Computed values

monoclinic ZnBi2F8(010) slab (C2/m, no. 12), film 11.0 angstroms in thickness / r2SCAN+D3(BJ) / calculated electronic band gap: 4.91 eV
orthorhombic Ti3TaW4(010) slab (Cmm2, no. 35), film 9.0 angstroms in thickness / r²SCAN / DOS within ~0.2 eV of E_F: 1.268 states/eV per atom
tetragonal PtZn3(100) slab (I4/mmm, no. 139), film 3.8 angstroms in thickness / r²SCAN (remark: doubtful) / DOS within ~0.2 eV of E_F: 0.424 states/eV per atom
KRhSe2 (R-3m), (11-20) surface, 5.8 Å film / r²SCAN / surface energy γ: 0.70 J m-2
trigonal Ga2AlBP4 (P3m1, no. 156), silicon replacing phosphorus (Si_{P}) (next to 1 Al and 3 Ga), 1 of 16 replaced / MACE-MPA-0 (machine-learned potential) / substitution energy: 1.61 eV
hexagonal ZrPdSn(11-20) slab (P6_3/mmc, no. 194), film 9.3 angstroms in thickness / vdW-DF / WF: 4.11 eV
rhombohedral Ca2Rh3As (R-3m, no. 166), neutral arsenic antisite on the rhodium site (As_{Rh}), periodic cell with 24 atoms / r²SCAN / avg. 1NN radial relaxation around the defect (+ outward, − inward): 0.030 Å / maximum host-atom displacement: 0.161 Å
monoclinic MgY3Rh8 (Cm, no. 8), neutral yttrium monovacancy (V_{Y}) (next to 3 Mg, 12 Rh and 1 Y), 36-atom cell, μ_i = μ_i(pure element) / HSE06 (remark: doubtful: it includes the strain energy of another functional's geometry) / energy of formation: 3.80 eV
rhombohedral Zr4NbC2N3 (R3m, no. 160), tin replacing zirconium (Sn_{Zr}) (site 2 of 4), dopant: Sn, 25% / MVS / DOS within ~0.4 eV of E_F: 0.195 states/eV per atom
trigonal PtAg(10-11) slab (P-3m1, no. 164), film 9.3 angstroms in thickness / N12 / WF: 4.36 eV
Ga3PAs2 (Cc) / PBEsol / enthalpy of formation: -0.34 eV per atom
WAl5 (P6322), Pt substituting for Al (site 3 of 3), 1 in 30 / HISS / DOS within ~0.4 eV of E_F: 0.142 states/eV per atom
rhombohedral LiAuH2(11-20) slab (R-3m, no. 166), film 11.0 angstroms in thickness / PBEsol / surface energy γ: 0.44 J m-2
Ba4Hf3O10 (I4/mmm), Sr substituting for Ba (9-fold site), 1 in 8 / HSE06 / calculated widest gap in the density of states around E_F: 5.157 eV / calculated energy gap between occupied and unoccupied states: 5.157 eV
VAl5, film with its surfaces parallel to the (10-10) planes, thickness ≈ 13 Å, indexed as {11-20} in the underlying hexagonal cell / PBEsol / magnetization M: 0.14 μ_B/atom
trigonal W2MoSiC4 (P3m1, no. 156) / r²SCAN / DOS within ~0.4 eV of E_F: 0.485 states/eV per atom
monoclinic Zr3PtRhPdAlIn2 (Pm, no. 6) / r²SCAN / average volume per atom: 18.7 A^3/atom
Zr3GeSi (Cmmm) / TPSS / calculated electronic band gap: 0.00 eV
SrAu3Sn2 (C2/m), (110) surface, 9.2 Å film / r²SCAN / surface energy γ: 0.62 J m-2
Rh2NiSn (Fm-3m), Cu substituting for Ni, 1 in 8 / r²SCAN / unit-cell parameter a: 6.149 Å / average of the 8 shortest interatomic distances from the doping site: 2.690 Å / change in cell volume per atom: 0.456 %
tetragonal ScPd4CuGa2 (P4/mmm, no. 123) / r²SCAN / unit-cell parameter a: 4.380 Å / c: 6.190 Å
PdF4, platinum replacing palladium (Pt_{Pd}) in a sheet, 1 of 4 replaced / r²SCAN / unit-cell parameter a: 4.670 Å / b-axis lattice constant: 5.399 Å / height difference Δz between the highest and lowest atoms: 3.076 Å / average of the 6 shortest interatomic distances from the doping site: 1.932 Å / areal strain based on area per atom: 0.305 %
rhombohedral YZnPS (R-3m, no. 166) / HISS / m_e*: 0.36 mₑ
hcp Al (P63/mmc), Zn substituting for Al, 1 in 48 / r²SCAN / unit-cell parameter a: 2.806 Å / c: 4.690 Å / average of the 12 shortest interatomic distances from the doping site: 2.819 Å / change in cell volume per atom: -0.141 %
hexagonal Y3NiCu2Al3 (P-62m, no. 189) / r²SCAN / unit-cell parameter a: 6.972 Å / c: 4.012 Å / theoretical density: 5.246 g/cm³ / average nearest-neighbor distance: 2.709 Å / closest atom–atom distance: 2.562 Å
monoclinic Sn2Ge3STe4 (Cm, no. 8), bismuth replacing germanium (Bi_{Ge}) (6-fold site), 1 of 9 replaced / r²SCAN / substitution energy: 0.29 eV
orthorhombic CuPS (Pnma, no. 62), tellurium replacing phosphorus (Te_{P}), 1 of 8 replaced / HSE06 / substitution energy: 1.58 eV
CeCo4B4-type YRh4B4, carbon replacing boron (C_{B}), 1 of 16 replaced / PBEsol / DOS within ~0.4 eV of E_F: 0.400 states/eV per atom
Pt4Pd5Ge4 (I4/m), (101) surface, 7.4 Å film / HSE06 (remark: doubtful: it includes the strain energy of another functional's geometry) / surface energy γ: 1.19 J m-2
La3RhIn3Sn2 (P31m), neutral Sn vacancy, 27-atom cell, from the pure elements / r²SCAN / energy of formation: 1.81 eV
tetragonal Sc2Sb(101) slab (P4/nmm, no. 129), film 3.7 angstroms in thickness / r2SCAN+SOC (remark: doubtful: it includes the strain energy of another functional's geometry) / surface energy γ: 1.47 J m-2
CsH4AlO2F4 (C2/c), neutral F vacancy (site 1 of 2), 24-atom cell, from the pure elements / optPBE-vdW (remark: doubtful: it includes the strain energy of another functional's geometry) / energy of formation: 6.66 eV